| crystal | system | theory | remark | result |
|---|---|---|---|---|
| low-density a-InGaZnO₄ containing one V_O, ρ = 5.53 g cm⁻³ | independent structural model 3 with 168 atoms | HSE06 + transition-state theory with r2SCAN prefactors | a learned potential made the glass; not checked against measurements; corrected for the glass's own relaxation | log10 of the defect's diffusivity in cm²/s (at 100 °C, Fermi level at the conduction band minimum, with trapping at charge 0) -18.6; log10 of the defect's diffusivity in cm²/s (at 200 °C, Fermi level at the conduction band minimum, with trapping at charge 0) -15.1; log10 of the defect's diffusivity in cm²/s (at 300 °C, Fermi level at the conduction band minimum, with trapping at charge 0) -12.8; log10 of the defect's diffusivity in cm²/s (at 400 °C, Fermi level at the conduction band minimum, with trapping at charge 0) -11.2 |
| an O vacancy in amorphous In-Ga-Zn oxide (In:Ga:Zn = 2:1:2) | 161-atom sample no. 7 | r2SCAN + transition-state theory | a learned potential made the glass; not checked against measurements | log10 of the defect's diffusivity in cm²/s (charge +2, at 100 °C) -19.4; log10 of the defect's diffusivity in cm²/s (charge +2, at 200 °C) -15.4; log10 of the defect's diffusivity in cm²/s (charge +2, at 300 °C) -12.9; log10 of the defect's diffusivity in cm²/s (charge +2, at 400 °C) -11.1 |
| an O vacancy in amorphous In-Zn oxide (In:Zn = 1:1) | 162-atom sample no. 7 | HISS + transition-state theory with r2SCAN prefactors | a learned potential made the glass; not checked against measurements; corrected for the glass's own relaxation | log10 of the defect's diffusivity in cm²/s (charge +2, at 100 °C) -22.2; log10 of the defect's diffusivity in cm²/s (charge +2, at 200 °C) -17.9; log10 of the defect's diffusivity in cm²/s (charge +2, at 300 °C) -15.1; log10 of the defect's diffusivity in cm²/s (charge +2, at 400 °C) -13.1 |
| V_O in a-In-Ga-O (In:Ga = 3:1) | independent structural model 6 with 180 atoms | DD-PBE0 + transition-state theory with r2SCAN prefactors | a learned potential made the glass; not checked against measurements; corrected for the glass's own relaxation | log10 of the defect's diffusivity in cm²/s (at 300 °C, Fermi level at the conduction band minimum, with trapping at charge 0) -12.1 |
| V_O in amorphous In-Ga-Zn-O (In:Ga:Zn = 3:1:1 at. ratio) | independent structural model 3 with 168 atoms | HSE06 (relaxed in HSE06) + transition-state theory with r2SCAN prefactors | a learned potential made the glass; not checked against measurements; the highest saddle's energy is only estimated | log10 of the defect's diffusivity in cm²/s (at 100 °C, Fermi level at the conduction band minimum, with trapping at charge 0) -19.6; log10 of the defect's diffusivity in cm²/s (at 200 °C, Fermi level at the conduction band minimum, with trapping at charge 0) -15.7; log10 of the defect's diffusivity in cm²/s (at 300 °C, Fermi level at the conduction band minimum, with trapping at charge 0) -13.2; log10 of the defect's diffusivity in cm²/s (at 400 °C, Fermi level at the conduction band minimum, with trapping at charge 0) -11.5 |
| H interstitial in an amorphous Ga-Zn mixed oxide (Ga:Zn = 1:1 by moles of metal) | independent structural model 5 with 162 atoms | r2SCAN + transition-state theory | a learned potential made the glass; the activation energy is too high, to judge by measurements | log10 of the defect's diffusivity in cm²/s (charge +1, at 100 °C) -15.0; log10 of the defect's diffusivity in cm²/s (charge +1, at 200 °C) -12.3; log10 of the defect's diffusivity in cm²/s (charge +1, at 300 °C) -10.5; log10 of the defect's diffusivity in cm²/s (charge +1, at 400 °C) -9.3 |
| hydrogen interstitial (H_i) in a-In-Ga-Zn-O with In:Ga:Zn = 1:4:1 | independent structural model 3 with 174 atoms | HSE06 + transition-state theory with r2SCAN prefactors | a learned potential made the glass; the activation energy is too high, to judge by measurements | log10 of the defect's diffusivity in cm²/s (charge +1, at 100 °C) -19.5; log10 of the defect's diffusivity in cm²/s (charge +1, at 200 °C) -15.7; log10 of the defect's diffusivity in cm²/s (charge +1, at 300 °C) -13.3; log10 of the defect's diffusivity in cm²/s (charge +1, at 400 °C) -11.6 |
| V_O in a-In-Zn-O (In:Zn = 5:1) | independent structural model 2 with 174 atoms | DD-PBE0 + transition-state theory with r2SCAN prefactors | a learned potential made the glass; not checked against measurements | log10 of the defect's diffusivity in cm²/s (charge +2, at 100 °C) -15.3; log10 of the defect's diffusivity in cm²/s (charge +2, at 200 °C) -12.7; log10 of the defect's diffusivity in cm²/s (charge +2, at 300 °C) -11.0; log10 of the defect's diffusivity in cm²/s (charge +2, at 400 °C) -9.8 |
| V_O in amorphous In-Ga-Zn-O (In:Ga:Zn = 1:1:4 at. ratio) | independent structural model 3 with 156 atoms | HISS + transition-state theory with r2SCAN prefactors | a learned potential made the glass; not checked against measurements; the highest saddle's energy is only estimated | log10 of the defect's diffusivity in cm²/s (at 100 °C, Fermi level at the conduction band minimum, with trapping at charge 0) -31.5; log10 of the defect's diffusivity in cm²/s (at 200 °C, Fermi level at the conduction band minimum, with trapping at charge 0) -24.9; log10 of the defect's diffusivity in cm²/s (at 300 °C, Fermi level at the conduction band minimum, with trapping at charge 0) -20.6; log10 of the defect's diffusivity in cm²/s (at 400 °C, Fermi level at the conduction band minimum, with trapping at charge 0) -17.6 |
| an O vacancy in amorphous In-Ga-Zn oxide (In:Ga:Zn = 2:1:1) | 171-atom sample no. 4 | HSE06 (relaxed in HSE06) + transition-state theory with r2SCAN prefactors | a learned potential made the glass; not checked against measurements; the highest saddle's energy is only estimated; corrected for the glass's own relaxation | log10 of the defect's diffusivity in cm²/s (charge +2, at 100 °C) -16.6; log10 of the defect's diffusivity in cm²/s (charge +2, at 200 °C) -13.4; log10 of the defect's diffusivity in cm²/s (charge +2, at 300 °C) -11.4; log10 of the defect's diffusivity in cm²/s (charge +2, at 400 °C) -10.0 |
| V_O in a-In-Ga-O (In:Ga = 2:1) | independent structural model 8 with 180 atoms | HSE06 (relaxed in HSE06) + transition-state theory with r2SCAN prefactors | a learned potential made the glass; not checked against measurements; the highest saddle's energy is only estimated | log10 of the defect's diffusivity in cm²/s (charge +2, at 100 °C) -17.9; log10 of the defect's diffusivity in cm²/s (charge +2, at 200 °C) -14.4; log10 of the defect's diffusivity in cm²/s (charge +2, at 300 °C) -12.1; log10 of the defect's diffusivity in cm²/s (charge +2, at 400 °C) -10.6 |
| V_O in a-In-Ga-O (In:Ga = 1:1) | independent structural model 1 with 180 atoms | HSE06 + transition-state theory with r2SCAN prefactors | a learned potential made the glass; not checked against measurements | log10 of the defect's diffusivity in cm²/s (at 100 °C, Fermi level at the conduction band minimum, with trapping at charge 0) -21.4; log10 of the defect's diffusivity in cm²/s (at 200 °C, Fermi level at the conduction band minimum, with trapping at charge 0) -17.2; log10 of the defect's diffusivity in cm²/s (at 300 °C, Fermi level at the conduction band minimum, with trapping at charge 0) -14.5; log10 of the defect's diffusivity in cm²/s (at 400 °C, Fermi level at the conduction band minimum, with trapping at charge 0) -12.6 |
| hydrogen interstitial (H_i) in a-In-Ga-Zn-O with In:Ga:Zn = 4:1:1 | independent structural model 2 with 174 atoms | HSE06 + transition-state theory with r2SCAN prefactors | a learned potential made the glass; the activation energy is too high, to judge by measurements | log10 of the defect's diffusivity in cm²/s (charge +1, at 100 °C) -18.2; log10 of the defect's diffusivity in cm²/s (charge +1, at 200 °C) -14.8; log10 of the defect's diffusivity in cm²/s (charge +1, at 300 °C) -12.5; log10 of the defect's diffusivity in cm²/s (charge +1, at 400 °C) -10.9 |
| an O vacancy in amorphous Ga2O3 | mean over samples | r2SCAN + transition-state theory | a learned potential made the glass; not checked against measurements | log10 of the defect's diffusivity in cm²/s (at 100 °C, Fermi level at the conduction band minimum, with trapping at charge 0) -26.6; log10 of the defect's diffusivity in cm²/s (at 200 °C, Fermi level at the conduction band minimum, with trapping at charge 0) -21.2; log10 of the defect's diffusivity in cm²/s (at 300 °C, Fermi level at the conduction band minimum, with trapping at charge 0) -17.7; log10 of the defect's diffusivity in cm²/s (at 400 °C, Fermi level at the conduction band minimum, with trapping at charge 0) -15.2 |
| H interstitial in an amorphous Ga-Zn mixed oxide (Ga:Zn = 1:2 by moles of metal) | independent structural model 7 with 156 atoms | r2SCAN + transition-state theory | a learned potential made the glass; the activation energy is too high, to judge by measurements | log10 of the defect's diffusivity in cm²/s (at 100 °C, Fermi level at the conduction band minimum, with trapping at charge -1) -19.7; log10 of the defect's diffusivity in cm²/s (at 200 °C, Fermi level at the conduction band minimum, with trapping at charge -1) -15.7; log10 of the defect's diffusivity in cm²/s (at 300 °C, Fermi level at the conduction band minimum, with trapping at charge -1) -13.2; log10 of the defect's diffusivity in cm²/s (at 400 °C, Fermi level at the conduction band minimum, with trapping at charge -1) -11.4 |
| H interstitial in an amorphous In-Ga mixed oxide (In:Ga = 1:2 by moles of metal) | independent structural model 1 with 180 atoms | HSE06 + transition-state theory with r2SCAN prefactors | a learned potential made the glass; the activation energy is too high, to judge by measurements | log10 of the defect's diffusivity in cm²/s (at 100 °C, Fermi level at the conduction band minimum, with trapping at charge -1) -20.5; log10 of the defect's diffusivity in cm²/s (at 200 °C, Fermi level at the conduction band minimum, with trapping at charge -1) -16.4; log10 of the defect's diffusivity in cm²/s (at 300 °C, Fermi level at the conduction band minimum, with trapping at charge -1) -13.7; log10 of the defect's diffusivity in cm²/s (at 400 °C, Fermi level at the conduction band minimum, with trapping at charge -1) -11.9 |